Calculated properties

r²SCAN+SOC + Boltzmann transport with a constant mean free path run on LaCu2Si2 (I4/mmm), r²SCAN geometry (remark: the same calculation in r2SCAN missed its lab check) finished: apparent carrier conc. n_Hall at 295 K (from magnitude of avg. R_H) = 1.85 ×10²² cm⁻³, μ_Hall/ℓ (T = 295 K, MFP ℓ in nm) = 2.21 cm²/(V s)
rev-vdW-DF2//r²SCAN+rVV10 run on Si(111) surface with each topmost Si atom bonded to one H atom, etch step (*Si)SiH2(OH) + H(g) → *Si• + SiH3(OH)(g) (H• breaking the last Si-Si back bond), 1.15 nm² surface cell (remark: r2SCAN+rVV10 missed its lab check on barriers; a state may be no true minimum; no saddle was found; semilocal DFT tends to lower or remove radicals' barriers) finished: overall activation energy (maximum energy rise from any state to any later state, desorption included) = 0.26 eV
r²SCAN run on a-InGaZnO (In:Ga:Zn = 1:4:1), Ga atom (neighbours O at 1.84, 1.88, 1.99 and 2.22 Å; nearest metal Ga at 2.82 Å; 1.76 Å from the defect) at an O vacancy (charge +1; the missing O was bonded to 3 Ga; nearest metals Ga at 1.6 Å, Ga at 1.8 Å, Ga at 2.4 Å, Ga at 3.6 Å and Ga at 3.7 Å) (remark: a learned potential made the glass; this form is never the stable one in HSE06) finished: s contribution to the local spin moment in the PAW sphere = 0.042 electrons, spin-up minus spin-down p occupancy of the atom's PAW sphere = 0.065 electrons, n_d↑ − n_d↓ in the atom's PAW sphere = 0.017 electrons
transition-state theory on r²SCAN+rVV10 (no better than guessing on published processes) run on Ru(0001) (bare) versus SiOCH, represented by methylated amorphous SiO2 with 2.8 Si–CH3 and 1.4 OH per nm², initial uptake of (1-ethyl-1,4-cyclohexadiene)(ethylbenzene)ruthenium after the inhibitor aniline (100 Pa; a layer with a one-molecule gap in each cell wherever it stays), precursor partial pressure 10 Pa (remark: this method missed its lab check on sticking probabilities; first steps on ideal surfaces, not a film's selectivity; one patch of a glass that a learned potential made; the limits are for a further step that takes 1 s or no time; the slab may have a lower form; this approach missed its lab check on selectivity; uptake on Ru(0001) may be too high; uptake on SiOCH is rough) finished: minimum log10 ratio of the uptake rate on Ru(0001) to that on SiOCH at 150 °C = 11.9, minimum log10 ratio of the uptake rate on Ru(0001) to that on SiOCH at 250 °C = 10.9, minimum log10 ratio of the uptake rate on Ru(0001) to that on SiOCH at 350 °C = 10.1, upper limit of log10 of the uptake rate on Ru(0001) over that on SiOCH at 150 °C = 14.0, upper limit of log10 of the uptake rate on Ru(0001) over that on SiOCH at 250 °C = 15.0, upper limit of log10 of the uptake rate on Ru(0001) over that on SiOCH at 350 °C = 14.9